Within DFT-HSE06, Cs4GeO4 in C2/c is found to have a calculated band gap Eg of 4.1 eV.
Dy15H4O15F11 in Cm, #8 was studied in DFT-r2SCAN, where its mean atomic volume equals 13 Å3/atom.
K6Mo2O9 in Fm-3m, #225 was studied in DFT-r2SCAN, where its mean atomic volume equals 21 Å3/atom.
Within DFT-r2SCAN, SrYSc4Ga2Si2S2 in Cmcm, #63 is found to have a mean atomic volume of 21 Å3/atom.
LiGa2ZrTa3O13 in P21 was studied in DFT-HSE06, where its magnetic moment equals 0.0 μB per atom.
Measurements on SbSeBr (Pnma) find a density of 5.57 g/cm³ (298 K, X-ray). Within r2SCAN+D4, SbSeBr in P21/m is found to have a ρ of 5.14 g/cm^3 and an energy relative to competing phases of 23 meV atom⁻¹.
Within the study of a defect (r2SCAN, along one configuration coordinate), the Li(Be) defect in BeCN2 in I-4m2, #119 is found to have a defect electron-phonon coupling strength (Huang-Rhys S) of 4.4 and an acceptor-related photoluminescence bandwidth (room temperature) of 0.57 eV.
a Sc2Mg3Pb3(10-10) slab in P6_3/mcm, #193 was studied in DFT-r2SCAN, where its surface energy per unit area equals 0.8 J/m².
Li3Al3SiTe4Se4 in P2 was studied in r2SCAN+rVV10, where its incompressibility equals 33 GPa.
Ca10Ac5P4NI20 in P1, #1 was studied in DFT-r2SCAN, where its mean atomic volume equals 40 Å3/atom.
Sc2WO6 in C2/c was studied in DFT-r2SCAN, where its ρ equals 6.30 g/cm^3, its energy relative to competing phases equals 76 meV atom⁻¹ and its cohesive energy Ec equals 6.81 eV atom⁻¹.
Within r2SCAN+rVV10, NaAcTe2 in R-3m, #166 is found to have a mean atomic volume of 36 Å3/atom.
a Heusler Ni2HfGa(311) slab (non-spin-polarized) was studied in DFT-r2SCAN, where its surface energy per unit area equals 2.2 J/m².
Within DFT-r2SCAN, GaAl3N4 in Cm, #8 is found to have a magnetic moment of 0.0 μB per atom.
an AgCdAlTe3(112) slab in Cm, #8 was studied in r2SCAN+rVV10, where its surface energy per unit area equals 0.4 J/m².
The (112) surface of K3PdH3 in P42/mnm was studied in DFT-r2SCAN (remark: perhaps lowered by a distortion), where its surface energy per unit area equals 0.3 J/m².
Within r2SCAN+rVV10, a Ga4BiAs3(331) slab in P-43m, #215 is found to have a surface energy per unit area of 0.8 J/m².
Within DFT-r2SCAN, CdAl2S4 in Pnma, #62 is found to have an E_form of -1.1 eV atom⁻¹.
Cs16W7O29 in P1, #1 was studied in DFT-r2SCAN, where its mean atomic volume equals 25 Å3/atom.
Ag15ZnSiP15N32 in I-4 was studied in DFT-PBEsol, where its ρ equals 6.27 g/cm^3 and its energy relative to competing phases equals 145 meV atom⁻¹.
Within r2SCANh, PdZn15Sn16As8P24 in P1, #1 is found to have an E_form of -0.3 eV atom⁻¹.
The (100) surface of Ti8Si16O47Se in P1 was studied in DFT-r2SCAN, where its surface energy per unit area equals 0.7 J/m².
a Mn2NiSi(110) slab in F-43m, #216 (slab: large) was studied in RPBE, where its adsorption energy of atomic hydrogen at the GGA-RPBE level equals -0.56 eV, its adsorption energy of atomic nitrogen at the GGA-RPBE level equals -0.87 eV and its DFT-RPBE ΔΔE_ads(H − N) equals 0.31 eV.
Within DFT-r2SCAN, ScZr5C6 in C2/m, #12 is found to have a mean atomic volume of 13 Å3/atom.
Mo6Hg in P4/nmm, #129 was studied in DFT-r2SCAN, where its mean surface energy of the equilibrium morphology equals 1.05 J/m², its surface area fraction of the dominant form on the equilibrium crystal shape equals 71 %, its flatness of the minimum-surface-energy crystal shape equals 4.72, its elongation of the crystal's equilibrium form equals 1, its particle sphericity from the Wulff construction equals 0.63 and its formation energy of a 5 nm nanoparticle equals 0.341 eV atom⁻¹.
Within DFT-r2SCAN, a Mn2Rh3Bi(113) slab in P4/nmm, #129 is found to have a surface energy per unit area of 1.3 J/m².
Within DFT-r2SCAN, Y7H2O7F5 in C2/m is found to have a magnetic moment of 0.0 μB per atom.
IrVO4 in P2_1/c, #14 was studied in DFT-HSE06, where its calculated band gap Eg equals 0.9 eV.
As measured, VO (face-centred cubic, Fm-3m) has a formation enthalpy of -431.8 kJ/mol (298 K). Within DFT-r2SCAN, VO in Pmmn, #59 is found to have an E_form of -2.2 eV atom⁻¹.
Cs5RbPtTe2 in Pnma, #62 was studied in r2SCAN+rVV10, where its E_form equals -0.9 eV atom⁻¹.
Within DFT-r2SCAN, Ga2W6N9 in P-62m, #189 is found to have an E_form of -0.4 eV atom⁻¹.
Hf2Zr7InC8Sb in R3m, #160 was studied in DFT-r2SCAN, where its ρ equals 7.92 g/cm^3, its energy relative to competing phases equals 37 meV atom⁻¹, its cohesive energy Ec equals 7.15 eV atom⁻¹ and its density of states at the Fermi energy equals 0.30 per eV per atom.